{"compound": "GeAs2O7", "space_group": "P63/m, #176", "system": "at the lattice parameters of SiAs2O7", "method": "DD-r2SCANH", "calculated direct band gap [eV]": 7.076}
{"compound": "Mg7Se5Te2", "space_group": "R3m, #160", "system": "[11-20] axis strained uniaxially by +1%", "method": "DFT (r2SCAN)", "calculated direct band gap [eV]": 2.169}
{"compound": "K2I3BrF2", "space_group": "I4mm, #107", "method": "HISS", "calculated direct band gap [eV]": 2.621, "mh* (harmonic average over directions) [m_0]": 1.023}
{"compound": "α-silver antimony sulfide", "space_group": "C2/c, #15", "system": "initial space group Cc", "measured": "band gap 1.7 eV (miargyrite)", "method": "PBE0", "calculated direct band gap [eV]": 2.986}
{"compound": "Cs2SnF2Br2Cl2", "space_group": "Fmmm", "method": "hybrid DFT (HSE06)", "calculated direct band gap [eV]": 4.214}
{"compound": "CaS2", "space_group": "Pa-3", "method": "HSE06+D3(BJ)", "calculated direct band gap [eV]": 3.901}
{"compound": "Sb2Ga2SSe5", "space_group": "Cm", "system": "-0.75% uniaxial strain along [001]", "method": "HSE06+D3", "calculated direct band gap [eV]": 1.090, "E_strain [meV per atom]": 0.317, "uniaxial stress (+ tensile, − compressive) [GPa]": -0.467}
{"compound": "NbVO5", "space_group": "P4/nmm, #129", "system": "[001] axis strained uniaxially by +2%", "method": "DFT (r2SCAN)", "calculated direct band gap [eV]": 2.084}